Calculated properties

When Ga2AlInSe6 [Cm] is calculated with PBEsol+D3 (remark: doubtful: it includes the strain energy of another functional's geometry), the formation energy from the elements is -0.62 eV per atom.

We ran rev-vdW-DF2 on ordered SnS0.5Se1.5 [P-1] and found that its formation energy from the elements is -0.37 eV per atom.